Calculated properties

SrAuIn in Pnma, (100) surface
functional: r2SCAN+rVV10
γ_surf: 1.0 J/m²